Computed values

Q: What does r²SCAN give for EuCuSn2 (Cmcm, orthorhombic)?
A: The electronic density of states N(EF) with SO coupling is 0.66 per eV per atom.

Task: estimate the r²SCAN result for La2Pt6SiB (I4mm, tetragonal).
Answer: electronic density of states N(EF) with SO coupling 0.40 per eV per atom and cohesive energy Ec including the spin-orbit interaction 5.96 eV/atom

Task: estimate the r²SCAN result for HfZrO (P21/c).
Answer: electronic density of states N(EF) with SO coupling 0.28 per eV per atom and cohesive energy Ec including the spin-orbit interaction 6.75 eV/atom

Task: estimate the r²SCAN result for Hf2Ti4Ge3N3 (C2/c, monoclinic).
Answer: electronic density of states N(EF) with SO coupling 0.48 per eV per atom

Task: estimate the r²SCAN result for Ta2VPt3 (Pmma, orthorhombic).
Answer: electronic density of states N(EF) with SO coupling 0.50 per eV per atom and cohesive energy Ec including the spin-orbit interaction 6.54 eV/atom

Task: estimate the r²SCAN result for MgHf4Ir5 (P4/mmm).
Answer: electronic density of states N(EF) with SO coupling 0.51 per eV per atom and cohesive energy Ec including the spin-orbit interaction 6.69 eV/atom

Task: estimate the r²SCAN result for Hf3Au2 (I4/mmm, tetragonal).
Answer: electronic density of states N(EF) with SO coupling 1.12 per eV per atom

Task: estimate the r2SCAN+rVV10 result for Rb2BaInSb2 (Pmc21).
Answer: electronic density of states N(EF) with SO coupling 0.25 per eV per atom

Task: estimate the r²SCAN result for HfIrPdAl (F-43m).
Answer: electronic density of states N(EF) with SO coupling 0.50 per eV per atom

Task: estimate the r²SCAN result for Pd8Si2Te (C2/m, monoclinic).
Answer: electronic density of states N(EF) with SO coupling 0.33 per eV per atom

Q: What does r²SCAN give for SrAu4Sn (F-43m)?
A: The electronic density of states N(EF) with SO coupling is 0.23 per eV per atom.

Q: What does r²SCAN give for YPt6Cu (P4/mmm)?
A: The electronic density of states N(EF) with SO coupling is 0.92 per eV per atom and the cohesive energy Ec including the spin-orbit interaction is 5.39 eV/atom.